First-principles data

Compound; Space group; System; Theory; γ_surf [J/m2]
tetragonal Sr3SiO5 (tristrontium silicate); P4/ncc; (100) facet; r2SCAN; 1.03